C-type dysprosium sesquioxide, Pd-on-Dy substitution, site 8a, first shell 6 × O at 2.28 Å on average, in the dopant's best-case growth limit, with Pd at -0.15 eV and Dy at -7.83 eV versus their elemental reference phases by r²SCAN with HSE06 band edges (remark: the defect may not keep this charge in a larger cell; the guest's 4f shell is frozen; not checked against measurements) -> formation energy with Fermi level at valence band top (charge +2) -0.53 eV
zinc-blende CdS, I replacing S (I_S), in the growth that favours it most, with chemical potentials relative to the elements of -1.09 eV for I and -1.61 eV for S by r²SCAN with HSE06 band edges (remark: not converged with the cell's size; not checked against measurements) -> formation energy with Fermi level at valence band top (charge +1) -1.41 eV, formation energy with Fermi level in mid gap -0.35 eV
paraguanajuatite (Bi2Se3), Re replacing Bi (Re_Bi), with chemical potentials relative to the elements of 0 eV for Re and 0 eV for Bi by r²SCAN+rVV10 with HSE06 band edges (remark: not checked against measurements) -> formation energy with Fermi level at valence band top (charge +2) 1.26 eV, formation energy with Fermi level at valence band top (charge +1) 1.27 eV, formation energy with Fermi level in mid gap 1.67 eV
ordered AlSb0.5As0.5 (space group #115), P replacing As (P_As), an ordered alloy, in the growth that favours it most, with chemical potentials relative to the elements of -0.98 eV for P and -0.74 eV for As by r²SCAN+rVV10 with HSE06 band edges (remark: not checked against measurements) -> formation energy with Fermi level at valence band top (charge 0) 0.16 eV, formation energy with Fermi level in mid gap 0.16 eV